| Compound | Space group | System | Method | Remark | Resonant phonon-scattering frequency [THz] |
|---|---|---|---|---|---|
| beta-carborundum | - | palladium incorporated on the silicon sublattice, in the q = +2 charge state | r2SCAN + T-matrix | not checked against measurements; the defect's scattering is probably a little low; a weak resonance can come from the cell's size | 4.3 |
| cubic diamond (carbon) | - | substitutional fluorine, defect charge +2, spin magnetic moment 1 μB | PBEsol (partly with r2SCAN force constants) + T-matrix | not checked against measurements; leaves out scattering by the defect's spin or reorientation; from a small supercell, whose images affect the defect strongly; rough, as a distortion around the defect is nearly unstable; rough, as it relaxed to another structure than r2SCAN's; that move may be an artifact of one k-point | 4.7 |
| wurtzite AlN | P63mc | Au on Al's site, charge +1, 3 unpaired electrons | PBEsol (partly with r2SCAN force constants) + T-matrix | not checked against measurements; the defect's scattering is probably a little low; a weak resonance can come from the cell's size; leaves out scattering by the defect's spin or reorientation; from a small supercell, whose images affect the defect strongly | 2.2 |